1. WTiO4 [P-6m2]: vdW-DF-C09 atomic volume 11.2 Å^3/atom
2. γ-P3N5, (001) biaxial strain, ε = -3.6%: DFT (LDA) wavenumber of the lowest-lying optical phonon at the Brillouin zone centre (negative if imaginary) 278.6 1/cm, mean electronic dielectric constant ε_∞ 5.305, long-wavelength refractive index n_∞ averaged over polarisation directions 2.303
3. Bi4TeSe3 [No. 166], (0001) biaxial strain, ε = -1%: GFN1-xTB (tight binding) atomic volume 25.9 Å^3/atom
4. Li2MnVF7 [No. 74]: PBE+U magnetic moment 0.27 μ_B/atom
5. KNiBO3 [P212121]: PBE+U magnetic moment 0.00 μ_B/atom
6. SnGeO2 [No. 8]: rev-vdW-DF2 directionally averaged hole effective mass (harmonic mean) 1.093 m₀
7. SnGe6SeTe6 [Cm]: PET-OMat-S (machine-learned potential) atomic volume 28.5 Å^3/atom
8. NbVP2 [No. 44], (001) biaxial strain, ε = -1.5%: DFT (LDA) mean carrier speed at the Fermi energy 2.593 10⁵ m/s
9. Fe7Co [No. 10], -3% [010] uniaxial strain, lateral dimensions fixed: MEAM (force field) strain energy 11.60 meV atom⁻¹, stress along the uniaxial loading direction (positive for tension) -10.99 GPa
10. Cs6CuAgO2 [No. 187], (0001) biaxial strain, ε = -1%: DFT (r2SCAN) CBM effective mass 0.63 m₀
11. WCoNi2 [F-43m], on the lattice of FeCoNi2: DFT-PBE magnetic moment 0.00 μ_B/atom
12. FePtNi [No. 156], +2% (0001) biaxial strain, out-of-plane dimension fixed: DFT (LDA) magnetic moment 1.23 μ_B/atom
13. TaNb3Se6 [No. 6], +2% (001) biaxial strain, out-of-plane dimension fixed: DFT-PBEsol electronic DOS in a window of about ±0.2 eV centered on the Fermi energy 0.468 states/eV per atom, strain energy 8.672 meV atom⁻¹, average in-plane normal stress (+ tensile, − compressive) 3.588 GPa
14. BaAu2PAs [No. 107]: DFT-PBEsol calculated energy gap 0.00 eV
15. HFeSe2 [No. 63]: PET-OMat-S (machine-learned potential) formation energy from the elements -0.06 eV atom⁻¹
16. ScGe2SbSe5 [No. 156]: rev-vdW-DF2 atomic volume 24.1 Å^3/atom